Within r2SCAN meta-GGA, the V3Pd/H-terminated diamond(111) contact is found to have an interface energy of 1.36 J/m².
Within r2SCAN meta-GGA, Rh on GaAs(001) is found to have an interface energy of 0.18 J/m².